Simulation summary

Compound; Symmetry; Method; Formation energy [eV atom⁻¹]
NiPtSi; P4/nmm; r2SCAN meta-GGA; -0.66
ZrNiCu; I4mm; r2SCAN meta-GGA; -0.28
Sc3CuO; Cmcm; r2SCAN meta-GGA; -1.42
Y₂Rh₄ZnGe₃; P4̄m2; r2SCAN meta-GGA; -0.88
Yb2GaAsO6; C2/m; r2SCAN meta-GGA; -2.37
Zr₂Ti₄C₃S₃; C2/c; r2SCAN meta-GGA; -1.43
Co4Al3Ge; Pmmm; r2SCAN meta-GGA; -0.40
LaPdPO; P4/nmm; r2SCAN meta-GGA; -2.10
Cs₂Co₃RhF₁₂; C2/m; r2SCAN+U; -2.42
Tl₂CoCl₄; P2₁/m; r2SCAN+U+rVV10; -1.11
Co₃Al; Cmcm; r2SCAN meta-GGA; -0.23
Fr₃PaTe₄; Cmmm; r2SCAN+rVV10; -1.13
Rh₂TiSb; I4/mmm; r2SCAN meta-GGA; -0.69
LiBaGaN₂; C2/m; r2SCAN meta-GGA; -0.65
SrCaCu2H6; C2/c; r2SCAN meta-GGA; -0.36
EuAgW₂O₈; C2/m; r2SCAN meta-GGA; -2.32
Cs₃BaGe₂Br₉; P3̄m1; r2SCAN+rVV10; -1.55
Mg₃CuGa₂; Ibam; r2SCAN meta-GGA; -0.09
SrCa₇Mn₇TiO₂₃; P1; r2SCAN+U; -2.65
SrCa₃Pd; Pmn2₁; r2SCAN+rVV10; -0.28
MgAg₂ZnAl; P3m1; r2SCAN meta-GGA; -0.06
CrFeIr₆; P6̄m2; r2SCAN meta-GGA; -0.14
Sc₅Co₂; C2/c; r2SCAN meta-GGA; -0.13
Fr₂NiP₂; Cmcm; r2SCAN+rVV10; -0.55
C11H11Cl2N3O3; P-1; r2SCAN+rVV10; -0.30
Tl₂ZnSe₄; I4̄; r2SCAN+rVV10; -0.40
Ag3Au4Zn4; P-1; r2SCAN meta-GGA; -0.15
Na₂NbO₃F; P4/nmm; r2SCAN meta-GGA; -2.75
W₃Rh₅; Cmmm; r2SCAN meta-GGA; -0.16
Rh₂PdSn₄; R3̄m; r2SCAN meta-GGA; -0.42
VCr₃Pd₁₂; P4/mmm; r2SCAN meta-GGA; -0.20
C₄H₈MgN₂O₈S; P1̄; r2SCAN+rVV10; -1.00